With PBEsol, we obtain for RbKAl2F8 (Cmmm, No. 65) a heat of formation of -3.3 eV atom⁻¹. Calculations on HfPt2SSe5 (Cm, No. 8) with LDA (remark: doubtful: it includes the strain energy of another functional's geometry) yield a heat of formation of -0.7 eV atom⁻¹. As measured, RbH2PO4 (I-42d) has a formation enthalpy of -1562.9 kJ/mol (298 K). Calculations on RbH2PO4 (P21/m) with PBE yield a heat of formation of -1.8 eV atom⁻¹. When Ge3N4 (phase not stated) is measured, the formation enthalpy is -15.1 kcal/mol, or -0.0935 eV/atom (298 K). With SevenNet-0 (machine-learned potential), we obtain for Ge3N4 (I-43d, No. 220) a heat of formation of -0.1 eV atom⁻¹.